DFT results

KO (Cmce, no. 64) by GGA-PBEsol -> E_f -1.11 eV/atom [lab value: formation enthalpy -494.1 kJ/mol for K2O2 (298.15 K)]
Ba2Hf3O8 (C2/m) by MACE-MPA-0 (machine-learned potential) -> E_f -3.52 eV/atom